## cubic boron nitride, C–Mg defect pair (C_B–Mg_B), charge -1, spin 1/2, about C1 symmetry, nucleus: B with 4 N at 1.54 to 1.57 Å, 2.31 Å from the atom with the most spin
r2SCAN on HSE06 geometries results
remark: this charge is never the stable one
nuclear quadrupole coupling constant of ¹¹B: 0.30 MHz
atomic spin population (Voronoi partitioning): 0.021 electrons